{"compound": "Fe (elemental iron)", "space_group": "I4/mmm, No. 139", "system": "Ru_Fe, 1 in 32", "method": "GGA-PBE", "lattice constant a [Å]": 2.431, "lattice constant c [Å]": 3.690, "mean distance from the doped site to its 12 nearest neighbours [Å]": 2.524, "change in volume per atom [%]": 1.190}
{"compound": "Sr2CaO3", "space_group": "P-3m1, No. 164", "system": "neutral Ca_Sr, under -2.4% of biaxial strain in the (0001) plane ({111} on the underlying cubic axes), 24-atom cell", "method": "PBE+D3(BJ)", "computed widest gap near the Fermi level [eV]": 3.287, "computed gap between filled and empty levels [eV]": 3.287}
{"compound": "(0001) ordered Zr0.25Ti0.75 surface", "space_group": "P6_3/mmc, No. 194", "system": "4.7 Å film", "method": "rev-vdW-DF2", "density of states within about 0.2 eV of the Fermi level [states/eV per atom]": 1.594}
{"compound": "(100) In2GaAl3As6 surface", "space_group": "C2/m, No. 12", "system": "13.6 Å film", "method": "LDA", "mean distance to the nearest neighbour [Å]": 2.572, "distance between the film's outermost nuclei [Å]": 11.88, "shortest distance between two atoms [Å]": 2.419}
{"compound": "Te", "space_group": "Pm-3m", "system": "(001) surface, 9.6 Å film", "method": "LDA", "work function [eV]": 4.70, "measured": "Te (P3121): work function 4.8 eV (photoelectric)"}
{"compound": "AuAgIn", "space_group": "F-43m, No. 216", "method": "GGA-PBEsol", "lattice constant a [Å]": 6.372}
{"compound": "GeCr2SiTe6", "space_group": "R3, No. 146", "system": "sheet, 1 layer", "method": "rVV10", "computed band gap [eV]": 0.41}
{"compound": "(10-10) WCu5 surface", "space_group": "P6_322, No. 182", "system": "3.9 Å film", "method": "GGA-PBE", "density of states within about 0.2 eV of the Fermi level [states/eV per atom]": 0.573}
{"compound": "WSn2", "space_group": "P6222", "system": "(0001) surface, 12.5 Å film", "method": "GGA-PBE", "surface energy [J/m2]": 0.83}
{"compound": "Cd4SeS2Te", "space_group": "Pm, No. 6", "method": "HSE06@PBE", "computed band gap [eV]": 1.03}
{"compound": "Zr4CN3", "space_group": "Cmmm, No. 65", "method": "PBE+SOC", "remark": "doubtful: it includes the strain energy of another functional's geometry", "formation energy [eV/atom]": -1.56}
{"compound": "CuCl (copper monochloride)", "system": "(110) film, about 9 Å thick", "method": "GGA-PBEsol", "computed smallest direct gap [eV]": 1.129}
{"compound": "WSeTe", "space_group": "P-3m1, No. 164", "system": "sheet, 4 layers", "method": "r2SCAN+D3(BJ)", "ionization energy [eV]": 4.24}
{"compound": "LuGa3", "space_group": "Pm-3m", "system": "(111) surface, 4.8 Å film", "method": "r²SCAN", "remark": "doubtful", "density of states within about 0.2 eV of the Fermi level [states/eV per atom]": 0.543}
{"compound": "Ag9Ga2Sn", "space_group": "P-3m1", "method": "r²SCAN", "remark": "doubtful", "energy of mixing from Ag3Ga and Ag3Sn in the Pm-3m structure [meV/atom]": 6.131}
{"compound": "ordered Ge0.375Si0.625", "space_group": "P3m1, No. 156", "system": "Ga_Si (site 3 of 5), 1 in 20", "method": "GGA-PBEsol", "substitution energy [eV]": 0.28}
{"compound": "W2Mo3S3Se7", "space_group": "Cm", "system": "sheet, 2 layers", "method": "r²SCAN", "remark": "doubtful", "ionization energy [eV]": 5.45}
{"compound": "(110) tetragonal silicon(IV) sulfide surface", "system": "6.0 Å film", "method": "GGA-PBE", "electron affinity [eV]": 4.49}
{"compound": "VPt3Se8", "space_group": "P-3m1, No. 164", "system": "sheet, 2 layers", "method": "PBE+D3(BJ)", "net magnetic moment [μB/atom]": 0.13}
{"compound": "In3GaAlPAs4", "space_group": "Cm", "method": "LAK", "remark": "doubtful: it includes the strain energy of another functional's geometry", "formation energy [eV/atom]": -0.47}
{"compound": "(11-20) AuCuSn2 surface", "space_group": "P-3m1, No. 164", "system": "8.5 Å film", "method": "GGA-PBE", "density of states within about 0.2 eV of the Fermi level [states/eV per atom]": 0.457}
{"compound": "(10-10) dhcp cobalt metal surface", "system": "8.6 Å film", "method": "MEAM (force field)", "surface energy [J/m2]": 1.99, "measured": "Co (phase not stated): mean surface energy 1.95 J/m² (at melting point)"}
{"compound": "Sn2Si3C4Ge", "space_group": "R3m", "method": "MACE-MPA-0 (machine-learned potential)", "bulk modulus [GPa]": 123}
{"compound": "(11-20) trigonal diyttrium dioxide sulfide surface", "system": "3.8 Å film", "method": "GGA-PBE", "electron affinity [eV]": 2.30}